PBE+SOC gives a 2D form of WVS4 (+2.4% in-plane biaxial strain) a density of states within about 0.2 eV of the Fermi level of 0.468 states/eV per atom. optB86b-vdW predicts that TaNb<sub>3</sub>C<sub>4</sub> (No. 187) (remark: doubtful) has a density of states within about 0.2 eV of the Fermi level of 0.437 states/eV per atom.